{"formula": "monoclinic ZrO2", "sg": "P21/c", "case": "Rh on Zr's site, charge 0, spin 1/2, about C1 symmetry, nucleus: O with 1 Rh at 2.08 Å and 3 Zr at 2.18 to 2.30 Å, 2.08 Å from the atom with the most spin", "xc": "hybrid DFT (HSE06)", "¹⁷O A-tensor eigenvalue of smallest magnitude [MHz]": -0.53, "¹⁷O principal hyperfine coupling constant (middle by magnitude) [MHz]": 1.29, "¹⁷O HFC principal value A_ii (greatest in magnitude) [MHz]": -20.3, "core-polarisation term of the isotropic ¹⁷O HFCC [MHz]": 4.21}
{"formula": "monoclinic hafnium oxide", "sg": "P2₁/c", "case": "defect pair of a substitutional lanthanum impurity at the hafnium site and copper in an interstitial position, charge +1, spin 1/2, about C1 symmetry, nucleus: O with 1 Cu at 1.91 Å and 3 Hf at 2.13 to 2.20 Å, 1.91 Å from the atom with the most spin", "xc": "hybrid DFT (HSE06)", "¹⁷O A-tensor eigenvalue of smallest magnitude [MHz]": -16.2, "¹⁷O principal hyperfine coupling constant (middle by magnitude) [MHz]": -16.3, "¹⁷O HFC principal value A_ii (greatest in magnitude) [MHz]": -68.4, "core-polarisation term of the isotropic ¹⁷O HFCC [MHz]": 13.9}